Simulation summary

At the r2SCAN+rVV10 level, tetragonal CaLa₄N₄H in I4/m, No. 87 shows a net magnetization of 0.00 μB per atom.
At the r2SCAN+rVV10 level, HgUO4 in Cmmm shows a net magnetization of 0.00 μB per atom.
According to HSE06+D3, tetragonal CuBe₂GaTe₄ in I4̄2m, No. 121 has a net magnetization of 0.00 μB per atom.
At the r2SCAN+rVV10 level, hexagonal AcS in P6̄m2, No. 187 shows a net magnetization of 0.00 μB per atom.
At the HSE06+D3 level, BeAl2As2I2 in P-421m shows a net magnetization of 0.00 μB per atom.
According to r2SCAN, rhombohedral Ti₄Ga₂C₃ in R3̄m, No. 166 has a net magnetization of 0.00 μB per atom.
According to r2SCAN+D4, tetragonal PaON in P4/nmm, No. 129 has a net magnetization of 0.00 μB per atom.
At the HSE06+D3 level, trigonal ThZnPN in P3m1, No. 156 shows a net magnetization of 0.00 μB per atom.
According to r2SCAN, tetragonal LiFeP in P4/nmm, No. 129 has a net magnetization of 0.00 μB per atom.
According to PBE, tetragonal BaIr in P4/nmm, No. 129 has a net magnetization of 0.00 μB per atom.
According to r2SCAN+rVV10, tetragonal KNa₂BN₂ in I4/mmm, No. 139 has a net magnetization of 0.00 μB per atom.
At the PBE level, orthorhombic CsBa₂Au₃ in Cmcm, No. 63 shows a net magnetization of 0.00 μB per atom.
At the r2SCAN level, tetragonal ThOsSi₃ in I4mm, No. 107 shows a net magnetization of 0.00 μB per atom.
At the r2SCAN+rVV10 level, cubic NaLaPo₂ in Fd3̄m, No. 227 shows a net magnetization of 0.00 μB per atom.
At the r2SCAN level, rhombohedral Ba₃AgTaO₆ in R3̄c, No. 167 shows a net magnetization of 0.00 μB per atom.
According to r2SCAN, triclinic Cs₄Mo₃O₁₀(OH)₂ in P1̄, No. 2 has a net magnetization of 0.00 μB per atom.